First-principles data

Task: estimate the r²SCAN result for an O atom (bonded to 2 In, 1 Ga and 1 Zn; 2.76 Å from the defect) at an O vacancy holding one H (charge +1; as H on metal; the missing O was bonded to 2 Ga and 1 Zn; nearest metals Ga at 1.8 Å, Zn at 2.0 Å, Ga at 2.8 Å, In at 2.9 Å and In at 3.4 Å) in am-InGaZnO4 (remark: not checked against measurements; a learned potential made the glass; includes a lasting rearrangement of the glass; without the cell's charged background, about 0.2 eV higher per unit of positive charge; with the core hole its sign may differ).
Answer: initial-state O 1s binding-energy shift (relative to its element's mean in the defect-free film) 0.59 eV and initial-state O 1s binding-energy shift (relative to the same atom without the defect) 0.06 eV